Simulation summary

crystal, symmetry, method, ρλ along the worst axis [×10⁻¹⁶ Ω m²]
tetragonal TcMg2Sc2, "I4/mmm, no. 139", r2SCAN meta-GGA, 16.2